{"formula": "monoclinic PbTcBr₆", "sg": "C2/m", "xc": "r2SCAN+rVV10", "formation energy [eV per atom]": -0.70}
{"formula": "tetragonal BaFeNiAs₂", "sg": "I4̄m2", "xc": "r²SCAN", "formation energy [eV per atom]": -0.72}
{"formula": "ScMg2Pt3", "sg": "P4/mmm", "xc": "r²SCAN", "formation energy [eV per atom]": -1.06}
{"formula": "CsSbF6", "sg": "R-3m", "xc": "r²SCAN", "formation energy [eV per atom]": -2.80}
{"formula": "cubic Ba₂OsH₆", "sg": "Fm3̄m", "xc": "r²SCAN", "formation energy [eV per atom]": -0.65}
{"formula": "rhombohedral Ba₈BiSb₃I₄", "sg": "R3̄m", "xc": "r2SCAN+rVV10", "formation energy [eV per atom]": -1.65}
{"formula": "monoclinic SrCr₂O₄", "sg": "P2₁/m", "xc": "r2SCAN+U", "formation energy [eV per atom]": -2.65}
{"formula": "tetragonal TbRu₂Ge₂", "sg": "I4/mmm", "xc": "r²SCAN", "formation energy [eV per atom]": -0.72}